DFT results

According to GGA-PBEsol, GeSiCSn in P3m1 has a N(E) within ~0.2 eV of E_F of 0.073 states/eV per atom.
At the GGA-PBEsol level, trigonal Sc2LuN3 in P-3m1 shows a N(E) within ~0.2 eV of E_F of 0.025 states/eV per atom.
According to GGA-PBE, the (11-20) surface of NiFe in P-6m2 (6.2 Å film) has a N(E) within ~0.2 eV of E_F of 0.997 states/eV per atom and a largest local spin magnetic moment μ_spin of 3.108 μ_B.
At the GGA-PBE level, the (10-10) face of hexagonal MoN in P6_3/mmc (12.3 Å slab) shows a N(E) within ~0.2 eV of E_F of 0.524 states/eV per atom.
According to GGA-PBEsol, the (110) face of orthorhombic LaSb2 in Cmce (4.4 Å slab) has a N(E) within ~0.2 eV of E_F of 0.253 states/eV per atom.
At the GGA-PBE level, a (10-10)-oriented film of Ti (with a thickness of about 14 Å) shows a N(E) within ~0.2 eV of E_F of 1.215 states/eV per atom.
At the GGA-PBEsol level, the (110) face of tetragonal Rh2WTi in P4/mmm (9.8 Å slab) shows a N(E) within ~0.2 eV of E_F of 1.071 states/eV per atom.
At the PBE+D3(BJ) level, epsilon-SnAg3 shows a N(E) within ~0.2 eV of E_F of 0.290 states/eV per atom.
At the GGA-PBEsol level, the (001) face of pyrite-type PdSe2 (6.2 Å slab) (remark: doubtful) shows a N(E) within ~0.2 eV of E_F of 0.263 states/eV per atom.
According to r2SCAN meta-GGA, the (11-20) face of hexagonal MoHfN2 in P-6m2 (3.6 Å slab) has a N(E) within ~0.2 eV of E_F of 0.567 states/eV per atom.
At the DFT-LDA level, a (10-10)-oriented film of CuSn (approximately 11 Å thick, with Al on the outermost Sn sites) (remark: doubtful) shows a N(E) within ~0.2 eV of E_F of 0.396 states/eV per atom.
At the r2SCAN meta-GGA level, the (0001) face of C40 VSi2 (4.2 Å slab) shows a N(E) within ~0.2 eV of E_F of 0.724 states/eV per atom.